First-principles data

At the harmonic transition-state theory on rev-vdW-DF2 level, the reaction Ru(PhEt)(chd)* → Ru(cyclo[CH2CHCHCHCHCH])(PhEt)* + H* on Ru(0001) precovered with 0.6 PhEt per nm² (1.59 nm² cell, PhEt: ethylbenzene, chd: 1,3-cyclohexadiene) (remark: this method missed its lab check on clean surfaces' barriers; may be too fast, as any rise to the separated fragments isn't counted) shows a log10 of the rate constant of the forward reaction in s⁻¹ at 200 °C of 2.9, a log10 of the rate constant of the forward reaction in s⁻¹ at 300 °C of 4.7 and a log10 of the rate constant of the forward reaction in s⁻¹ at 400 °C of 5.9. At the harmonic transition-state theory on RPBE//rev-vdW-DF2 level, the elementary step MoOF4* + * → MoF4* + O* on Mo(321) (remark: it probably has a faster way to split; no saddle, as the path falls straight to the products) shows a log10 of the rate constant of the forward reaction in s⁻¹ at 200 °C of 9.0, a log10 of the rate constant of the forward reaction in s⁻¹ at 300 °C of 9.6, a log10 of the rate constant of the forward reaction in s⁻¹ at 400 °C of 10.0, a common logarithm of the rate constant of the back reaction in s⁻¹ per site, at 300 °C and unit coverages of 0.1 and a log10 of the reactive sticking probability at 300 °C of 0.0.